Simulation summary

compound & symmetry & case & theory & remark & result \\
\hline
YNiB2 & Amm2 & - & vdW-DF3-opt1 & - & D(E) averaged from about 0.2 eV below to about 0.2 eV above EF 0.658 states/eV per atom; average vF 2.620 10⁵ m/s \\
Ru5Ni & No. 187 & +3.6% uniaxial strain along [1-100] & PBEsol & - & D(E) averaged from about 0.2 eV below to about 0.2 eV above EF 0.967 states/eV per atom; E_strained − E_unstrained 22.63 meV per atom; applied uniaxial stress (σ > 0 for tension) 15.27 GPa \\
MgSc2CAs & No. 123 & - & r2SCAN & - & D(E) averaged from about 0.2 eV below to about 0.2 eV above EF 0.363 states/eV per atom; directionally averaged bare plasma frequency 3.526 eV; in-plane Drude plasma frequency 3.379 eV; bare c-axis plasma frequency ωp,c 3.802 eV; ρ0λ averaged over transport directions 19.12 10⁻¹⁶ Ω m²; basal-plane ρλ 19.77 10⁻¹⁶ Ω m² \\
rock-salt gallium telluride & No. 225 & -3% uniaxial strain along [111], other dimensions held & revTPSS & - & D(E) averaged from about 0.2 eV below to about 0.2 eV above EF 0.381 states/eV per atom; average vF 11.79 10⁵ m/s; E_strained − E_unstrained 5.420 meV per atom; applied uniaxial stress (σ > 0 for tension) -2.303 GPa \\
HfPdNi & No. 107 & - & optPBE-vdW & - & D(E) averaged from about 0.2 eV below to about 0.2 eV above EF 0.700 states/eV per atom; average vF 3.664 10⁵ m/s \\
MgSn & Pm-3m & - & vdW-DF3-opt2 & - & D(E) averaged from about 0.2 eV below to about 0.2 eV above EF 0.485 states/eV per atom \\
BaAuNiGa & R3m & - & PBEsol & - & D(E) averaged from about 0.2 eV below to about 0.2 eV above EF 0.757 states/eV per atom; average vF 3.844 10⁵ m/s; GH 13.76 GPa; Hill-averaged Young's modulus 38.41 GPa; second-order elastic constant C11 114.4 GPa; second-order elastic constant C12 90.52 GPa \\
Ti2InC MAX phase & - & - & LDA & - & D(E) averaged from about 0.2 eV below to about 0.2 eV above EF 0.307 states/eV per atom \\
W6PtAg & Pm-3 & on the lattice of Nb6PtAg & PBEsol & - & D(E) averaged from about 0.2 eV below to about 0.2 eV above EF 1.012 states/eV per atom \\
NiCu2 & No. 164 & - & r2SCAN & - & D(E) averaged from about 0.2 eV below to about 0.2 eV above EF 0.573 states/eV per atom; average vF 4.928 10⁵ m/s; directionally averaged bare plasma frequency 6.134 eV; in-plane Drude plasma frequency 6.279 eV; bare c-axis plasma frequency ωp,c 5.833 eV; ρ0λ averaged over transport directions 7.173 10⁻¹⁶ Ω m² \\
NiAlGe & No. 216 & at 4 GPa & N12 & - & D(E) averaged from about 0.2 eV below to about 0.2 eV above EF 0.315 states/eV per atom; average vF 9.569 10⁵ m/s \\
Cd2GeSiBi4 & I-4 & at 3 GPa & PBEsol & - & D(E) averaged from about 0.2 eV below to about 0.2 eV above EF 0.073 states/eV per atom \\
CoZnSn2O6 & No. 146 & - & LDA & - & D(E) averaged from about 0.2 eV below to about 0.2 eV above EF 0.674 states/eV per atom; spin polarisation of the electronic states near the Fermi level -98.59 %; maximum local spin moment 2.636 μB \\
gamma′-TiNi3 & - & - & LDA & - & D(E) averaged from about 0.2 eV below to about 0.2 eV above EF 0.469 states/eV per atom; average vF 1.999 10⁵ m/s \\
BaMg2Cu2 & No. 139 & -1.5% uniaxial strain along [001] & r²SCAN+SOC & - & D(E) averaged from about 0.2 eV below to about 0.2 eV above EF 0.548 states/eV per atom; applied uniaxial stress (σ > 0 for tension) -0.462 GPa \\
Zr4C2SbTe & No. 187 & - & rVV10 & - & D(E) averaged from about 0.2 eV below to about 0.2 eV above EF 0.410 states/eV per atom \\
TaW2N3 & No. 155 & - & LDA (VWN) & - & D(E) averaged from about 0.2 eV below to about 0.2 eV above EF 0.464 states/eV per atom \\
LaPdGe & No. 194 & - & PBEsol & - & D(E) averaged from about 0.2 eV below to about 0.2 eV above EF 1.016 states/eV per atom; directionally averaged bare plasma frequency 4.202 eV; in-plane Drude plasma frequency 4.686 eV; bare c-axis plasma frequency ωp,c 3.011 eV; ρ0λ averaged over transport directions 10.75 10⁻¹⁶ Ω m²; basal-plane ρλ 10.43 10⁻¹⁶ Ω m² \\
MgYCuZn & No. 216 & on the lattice of MgScCuZn & HISS & - & D(E) averaged from about 0.2 eV below to about 0.2 eV above EF 0.408 states/eV per atom; average vF 6.387 10⁵ m/s \\
AuInGe & F-43m & - & LDA & - & D(E) averaged from about 0.2 eV below to about 0.2 eV above EF 0.354 states/eV per atom; average vF 9.254 10⁵ m/s \\
B2 cobalt aluminide & No. 221 & +1.5% shear strain between [001] and [110] & r²SCAN+rVV10 & - & D(E) averaged from about 0.2 eV below to about 0.2 eV above EF 0.394 states/eV per atom; average vF 3.174 10⁵ m/s; E_strained − E_unstrained 1.272 meV per atom; stress in shear 2.462 GPa \\
Hf2CoPdGe2 & No. 156 & - & HISS+SOC & - & D(E) averaged from about 0.2 eV below to about 0.2 eV above EF 0.302 states/eV per atom \\
GdTi2Mn3 & No. 123 & - & PBEsol & not the ground state & D(E) averaged from about 0.2 eV below to about 0.2 eV above EF 0.944 states/eV per atom; spin polarisation of the electronic states near the Fermi level -53.87 %; GH 47.92 GPa; Hill-averaged Young's modulus 126.8 GPa; second-order elastic constant C11 220.6 GPa; second-order elastic constant C12 55.73 GPa \\
barium antimonate (BaSb2O6) & No. 123 & - & vdW-DF-C09 & - & D(E) averaged from about 0.2 eV below to about 0.2 eV above EF 0.336 states/eV per atom \\
ScZn3 & P63/mmc & - & TPSS & - & D(E) averaged from about 0.2 eV below to about 0.2 eV above EF 0.486 states/eV per atom \\
Hf2GaN & No. 194 & +1% uniaxial strain along [1-100] & GAM & - & D(E) averaged from about 0.2 eV below to about 0.2 eV above EF 0.327 states/eV per atom; E_strained − E_unstrained 1.186 meV per atom; applied uniaxial stress (σ > 0 for tension) 2.512 GPa \\
distrontium cuprate (Sr2CuO3) & No. 71 & -1% biaxial strain in the (010) plane & HSE06 & - & D(E) averaged from about 0.2 eV below to about 0.2 eV above EF 0.086 states/eV per atom; E_strained − E_unstrained 1.779 meV per atom; mean in-plane stress (negative in compression) -2.045 GPa \\
CdO & Fm-3m & -2.4% uniaxial strain along [001] & WC & - & D(E) averaged from about 0.2 eV below to about 0.2 eV above EF 0.175 states/eV per atom; average vF 2.331 10⁵ m/s \\
Ca2PdCuN2 & No. 47 & - & MS1 & - & D(E) averaged from about 0.2 eV below to about 0.2 eV above EF 0.329 states/eV per atom \\
Sc2HfN & No. 71 & - & BEEF-vdW & - & D(E) averaged from about 0.2 eV below to about 0.2 eV above EF 0.835 states/eV per atom; average vF 2.698 10⁵ m/s \\
CuPSe & No. 31 & - & vdW-DF2 & - & D(E) averaged from about 0.2 eV below to about 0.2 eV above EF 0.416 states/eV per atom \\
NbVAu2 & No. 123 & +1.5% biaxial strain in the (110) plane, other dimensions held & rSCAN & - & D(E) averaged from about 0.2 eV below to about 0.2 eV above EF 1.109 states/eV per atom; average vF 3.434 10⁵ m/s \\